Computed values

* Hf(NMe2)4 adsorbed on bare Ti(0001), coverage 0.84 per nm², intact: vdW-DF2 (remark: may include a change of the slab's magnetic state; at best metastable, as a reacted form is lower in r2SCAN+rVV10) closest bonding distance of adsorbate Hf to surface Ti 3.03 angstrom